DFT results

With r2SCAN meta-GGA, we obtain for an O atom (bonded to 2 In and 1 Zn; 2.90 Å from the defect) at an O vacancy holding one H (charge +1; as H on metal; the missing O was bonded to 1 In, 2 Ga and 1 Zn; nearest metals Ga at 2.0 Å, Ga at 2.0 Å, Zn at 2.1 Å, In at 2.4 Å and Zn at 3.7 Å) in amorphous InGaZnO4 with a low mass density of 5.24 g cm⁻³ (remark: not checked against measurements; a learned potential made the glass; the structure isn't a minimum in HSE06; without the cell's charged background, about 0.2 eV higher per unit of positive charge; with the core hole its sign may differ) an initial-state O 1s core-level binding energy shift relative to the O average in the defect-free film of -0.21 eV and an initial-state contribution to the O 1s binding energy shift, referenced to the same atom with no defect present of 0.05 eV.